Computed values

When N on C's site with added H near the interface of nitrided SiO2 on the polar faces of 4H-SiC (1.4 Å into the 4H-SiC from interface 1 (4H-SiC Si face (0001), SiO2 nitrided)) is calculated with r2SCAN (remark: one site in one model; not checked against measurements), the binding energy of H relative to a free H atom (positive if bound), charge state 0 before and after binding is 2.26 eV, the binding energy of H relative to a free H atom (positive if bound), charge state -1 before and after binding is 2.05 eV and the H binding energy relative to the gas-phase atom (positive when bound, electron chemical potential at the 4H-SiC CBM) is 1.99 eV.
When an O dangling bond (backed by two Hf) with added H near the interface of amorphous HfO2 on monolayer MoS2 (1.2 Å into the amorphous HfO2 from interface 1) is calculated with HSE06+D3(BJ) (remark: one site in one model; a lower structure may be missing; not checked against measurements), the binding energy of H relative to a free H atom (positive if bound), charge state 0 before and after binding is 5.14 eV, the energy released on binding a free H atom, Fermi level at the valence band maximum of monolayer MoS2 is 5.14 eV, the energy to remove the bound H as a free atom, with E_F at mid-gap in monolayer MoS2 is 4.52 eV and the ΔE_b (positive if bound) vs. a free H atom, E_F = E_c of monolayer MoS2 is 3.46 eV.
We ran HSE06 on V_O–H complex near the a-ZrO2/a-Al2O3 interface (0.6 Å into the a-ZrO2 from interface 1) (remark: one site in one model; a nearby site is lower; a lower state of another sort isn't counted; not checked against measurements) and found that its binding energy of H relative to a free H atom (positive if bound), charge state +1 before and after binding is 3.19 eV.
When a two-Si-coordinated N dangling bond with extra H near the interface of Si3N4 and the polar faces of Al0.25Ga0.75N (2.6 Å into amorphous Si3N4 from interface 2 (N face, (000-1), of Al0.25Ga0.75N)) is calculated with HSE06 (remark: one site in one model; a lower structure may be missing; a form with H as a separate proton is probably lower; not checked against measurements), the binding energy of H relative to a free H atom (positive if bound), charge state 0 before and after binding is 4.19 eV and the binding energy relative to an isolated H atom (positive if bound) with the Fermi level at the valence band maximum of Al0.25Ga0.75N is 2.04 eV.